When In2CaGe [Fm-3m] (on the lattice of Li2CaGe) is calculated with GGA-PBEsol, the N(E) within ~0.2 eV of EF is 0.386 states/eV per atom, the Fermi velocity averaged over the Fermi surface is 9.678 10⁵ m/s, the C11 is 118.7 GPa, the C12 is 184.2 GPa and the C44 is 59.74 GPa.